Simulation summary

formula	system	method	remark	Zn 2p core-level shift (CLS) from the mean Zn binding energy in the pristine film [eV]
a-InGaZnO4 (low density, 4.75 g/cc)	Zn atom (with a share of the trapped electrons; neighbours O at 1.87 and 1.93 Å; nearest metal In at 2.57 Å; 2.35 Å from the defect) at an O vacancy (charge 0; the missing O was bonded to 1 In, 1 Ga and 2 Zn; nearest metals Zn at 2.1 Å, Ga at 2.2 Å, In at 2.3 Å, Zn at 2.4 Å and Zn at 3.0 Å)	r2SCAN ΔSCF	not checked against measurements; a learned potential made the glass	0.05